- Si₂Te₂I in P1̄, triclinic, atomically thin sheet, 1 monolayer: rVV10 formation energy -0.09 eV per atom
- ordered HfSn₀.₅Ge₀.₅O₄ in I4̄m2, tetragonal: rSCAN (remark: doubtful: it includes the strain energy of another functional's geometry) formation energy -2.76 eV per atom
- Y4Zn3Al in R-3m: MACE-MPA-0 (machine-learned potential) formation energy -0.39 eV per atom
- Hf5RuZn4 in P4/mmm: PET-OMat-S (machine-learned potential) formation energy -0.31 eV per atom
- AuPd₅Mg₄ in P4/mmm, tetragonal: AM05 (remark: doubtful: it includes the strain energy of another functional's geometry) formation energy -0.59 eV per atom
- Ag₃Pt₂ in P4₂/m, tetragonal: vdW-DF3-opt1 (remark: doubtful: it includes the strain energy of another functional's geometry) formation energy 0.01 eV per atom
- CoB in Pnma: r2SCAN+rVV10 formation energy -0.31 eV per atom
- ordered Be₃Cd₀.₅Hg₀.₅S₄ in F4̄3m, cubic: PET-MAD-S 1.6 (machine-learned potential) formation energy -0.97 eV per atom
- Au₈Pd₂Y in C2/m, monoclinic: r2SCAN+rVV10+SOC (remark: doubtful: it includes the strain energy of another functional's geometry) formation energy -0.32 eV per atom
- AgCu₃Sb₄ in Cm, monoclinic: HSE06 hybrid DFT (remark: doubtful: it includes the strain energy of another functional's geometry) formation energy 0.12 eV per atom
- Ru5Co7 in P3m1: optB86b-vdW (remark: doubtful: it includes the strain energy of another functional's geometry) formation energy 0.12 eV per atom
- ordered Mg₀.₅Cd₀.₅Sn₄Te₅ in P4/m, tetragonal: DFT-LDA (remark: doubtful: it includes the strain energy of another functional's geometry) formation energy -0.33 eV per atom